Q: What does RPBE on rescaled r2SCAN geometries give for He trapped at a vacancy of Ti in TiN (titanium mononitride) (Fm-3m) (remark: not checked against measurements)?
A: The log10 of the vacancy concentration per host atom required to trap 50% of the He at 100 °C is -51.7, the log10 of the vacancy concentration per host atom required to trap 50% of the He at 400 °C is -28.8 and the log10 of the vacancy concentration per host atom required to trap 50% of the He at 800 °C is -18.2.

Q: What does r2SCAN+rVV10 on rescaled r2SCAN geometries give for He trapped at a vacancy of Al in CuAl2 (I4/mcm) (remark: not checked against measurements)?
A: The log10 of the vacancy concentration per host atom required to trap 50% of the He at 100 °C is -19.9, the log10 of the vacancy concentration per host atom required to trap 50% of the He at 400 °C is -11.3 and the log10 of the vacancy concentration per host atom required to trap 50% of the He at 800 °C is -7.3.

Q: What does PBEsol on rescaled r2SCAN geometries give for He trapped at a vacancy of Si in TiSi₂ (titanium disilicide) (Fddd) (remark: not checked against measurements)?
A: The log10 of the vacancy concentration per host atom required to trap 50% of the He at 100 °C is -35.8, the log10 of the vacancy concentration per host atom required to trap 50% of the He at 400 °C is -20.0 and the log10 of the vacancy concentration per host atom required to trap 50% of the He at 800 °C is -12.6.

Q: What does PBEsol on rescaled r2SCAN geometries give for He trapped at a vacancy of N in TaN (P-6m2) (remark: not checked against measurements)?
A: The log10 of the vacancy concentration per host atom required to trap 50% of the He at 100 °C is -23.1, the log10 of the vacancy concentration per host atom required to trap 50% of the He at 400 °C is -13.4 and the log10 of the vacancy concentration per host atom required to trap 50% of the He at 800 °C is -8.9.

Task: estimate the r2SCAN+rVV10 on rescaled r2SCAN geometries result for He trapped at a vacancy of Al in Al₃Sc (scandium trialuminide) (Pm-3m) (remark: not checked against measurements).
Answer: log10 of the vacancy concentration per host atom required to trap 50% of the He at 100 °C -24.4, log10 of the vacancy concentration per host atom required to trap 50% of the He at 400 °C -14.1 and log10 of the vacancy concentration per host atom required to trap 50% of the He at 800 °C -9.3

Q: What does RPBE on rescaled r2SCAN geometries give for He trapped at a vacancy of Ru in RuAl (Pm-3m) (remark: not checked against measurements)?
A: The log10 of the vacancy concentration per host atom required to trap 50% of the He at 100 °C is -42.2, the log10 of the vacancy concentration per host atom required to trap 50% of the He at 400 °C is -23.4 and the log10 of the vacancy concentration per host atom required to trap 50% of the He at 800 °C is -14.6.

Q: What does RPBE on rescaled r2SCAN geometries give for He trapped at a vacancy of Ni in NiSi (nickel monosilicide) (Pnma) (remark: not checked against measurements)?
A: The log10 of the vacancy concentration per host atom required to trap 50% of the He at 100 °C is -22.9, the log10 of the vacancy concentration per host atom required to trap 50% of the He at 400 °C is -12.9 and the log10 of the vacancy concentration per host atom required to trap 50% of the He at 800 °C is -8.3.